First-principles data

otherwise Cl-terminated Ge(001)-(2×1), reaction GeCl4(g) → GeCl3* + Cl* (dissociative adsorption) at the two atoms of one dimer (bare Ge and bare Ge), lateral cell area of 2.56 nm² / r²SCAN+rVV10 / Ge-Ge distance at the transition state (a bond that the reaction forms) 3.21 Å / Cl-Ge distance at the transition state (a bond that the reaction forms) 2.36 Å / Ge-Cl distance at the transition state (a bond that the reaction breaks) 2.38 Å / lower bound on the transition state's imaginary frequency 93 cm-1